We ran PBE on CaHF3 (space group Pna21) and found that its volumetric mass density is 2.77 g cm⁻³, its E_compound − E_competing phases is 36 meV atom⁻¹ and its cohesive energy per atom is 4.51 eV per atom. We ran HSE06 on AgBiHf2O6 (space group Pmc21) and found that its theoretical minimum direct energy gap is 3.92 eV. When SrMo2O7 (space group Ibam) is calculated with r2SCAN, the net magnetic moment μ is 0.00 μB per atom. We ran HSE06 on Al3PSe3 (space group Cm) and found that its theoretical bandgap is 1.83 eV. We ran r²SCAN+rVV10 on NaCuGe2O6 (space group Cm) and found that its ΔEf is -1.58 eV per atom. When Cs2AgAuBr6 (space group I4/mmm) is calculated with rev-vdW-DF2, the volumetric mass density is 5.22 g cm⁻³ and the E_compound − E_competing phases is -8 meV atom⁻¹. When CdMnI4 (space group Cm) is calculated with r²SCAN+rVV10, the cell volume per atom is 42.0 A^3/atom. When ordered Ba1.5Ca1.5PS2 (space group P-62m) is calculated with HSEsol, the theoretical minimum direct energy gap is 1.48 eV and the volumetric mass density is 3.69 g cm⁻³.